First-principles data

Crystal & Symmetry & System & Theory & Remark & Density of states within about 0.2 eV of the Fermi energy [states/eV per atom] \\
\hline
body-centered cubic vanadium metal & - & (0001) surface plane, 10.6 Å slab & DFT (LDA) & - & 1.553 \\
Co₉WTa₂ & - & thin (0001)-oriented layer, approximately 12 Å thick, {111} in cubic notation, with ruthenium replacing the outermost cobalt & DFT (r2SCAN) & - & 1.092 \\
U3Si & I4/mcm & (101) surface, 4.8 Å film & DFT (r2SCAN) & - & 2.245 \\
Ru₂Mo & C2/m & (110) surface plane, 5.2 Å slab & DFT (PBEsol) & - & 1.284 \\
Ru₂V₅ & C2/m & - & TM & - & 0.651 \\
NbTi & - & thin (110)-oriented layer, ≈10 Å thick, Nb → Ta substitution at the outermost Nb sites & DFT (PBEsol) & - & 1.777 \\
Al₂Ir₃Mo & P4/mmm & (110) surface plane, 6.1 Å slab & r2SCAN+SOC & - & 0.622 \\
Ag₂Mg₄Sr & P4₂/mnm & (001) surface plane, 9.1 Å slab & SCAN+rVV10 & - & 0.331 \\
Zn₂ZrSc & P4/mmm & (110) surface plane, 6.9 Å slab & HSEsol+SOC & - & 0.808 \\
Ga₃Co₂La₃ & C2/m & - & hybrid DFT (HSE06) & - & 0.402 \\
Au₃Hf₂ & P4/nmm & (100) surface plane, 8.8 Å slab & DFT (LDA) & - & 0.583 \\
HfCuGe2 & P4/nmm & - & DFT (r2SCAN) & - & 0.367 \\
AuMoV₂ & P4/nmm & (001) surface plane, 12.3 Å slab & DFT (PBEsol) & - & 0.886 \\
CuBaSi & P4/nmm & (100) surface plane, 6.2 Å slab & hybrid DFT (HSE06) & - & 0.444 \\
Au₃Sb₂ & Pbam & (010) surface plane, 8.4 Å slab & HISS+SOC & - & 0.303 \\
Al₄Ag₂Ni & I4mm & (100) surface plane, 7.1 Å slab & DFT (PBEsol) & doubtful: the cells may differ in a second way, such as a distortion that only some of them made, so their differences needn't come from the stated change & 0.373 \\
Pt₂YMg & Fm3̄m & (110) surface plane, 4.7 Å slab & hybrid DFT (HSE06) & - & 0.342 \\
MoW₂TaN₄ & P6̄m2 & (112̄0) surface plane, 7.1 Å slab & r2SCAN+SOC & - & 0.505 \\
TiHfSe₂Te₂ & Cm & 2D sheet, 1L & DFT (PBEsol) & - & 0.253 \\
YHfNi2Al4 & Amm2 & (010) surface, 4.1 Å film & r2SCAN+rVV10 & - & 0.807 \\
TiTaWAl & - & (110) film, about 12 Å thick, with Cu for the outermost Al & DFT (PBEsol) & - & 0.739 \\
Ti₂PS₂ & R3̄m & 2D sheet, 3L & r2SCAN+D3(BJ) & - & 0.466 \\
Sc₂GeTe & R3m & (112̄0) surface plane, 7.9 Å slab & DFT (PBEsol) & - & 0.386 \\
Al₂Ir₆B & - & thin (111)-oriented layer, around 9 Å in thickness, indices relative to the ordered structure's axes, outermost Al exchanged for In & hybrid DFT (HSE06) & - & 0.587 \\